## rutile GeO2 in P42/mnm, Hg on Ge's site, charge -1, spin 1/2, about D2h symmetry, nucleus: Ge with 6 O at 1.83 to 1.94 Å, 2.93 Å from the atom with the most spin, mean of 2 alike
HSE results
remark: the isotropic part lacks core polarization
isotropic hyperfine coupling A_iso of the ⁷³Ge nucleus: 9.24 MHz
anisotropic ⁷³Ge hyperfine coupling constant b (A∥ = a + 2b): -0.16 MHz

## diamond-cubic germanium, monovacancy next to an interstitial H atom, at the measured lattice, charge -2, spin 1/2, about Cs symmetry, nucleus: Ge with 4 Ge at 2.46 to 2.54 Å, 2.54 Å from the atom with the most spin, mean of 2 alike
DD-PBE0 on HSE06 geometries results
remark: probably depends on the cell's size; sensitive to the k-mesh; the isotropic part lacks core polarization
isotropic hyperfine coupling A_iso of the ⁷³Ge nucleus: -21.5 MHz
anisotropic ⁷³Ge hyperfine coupling constant b (A∥ = a + 2b): -2.93 MHz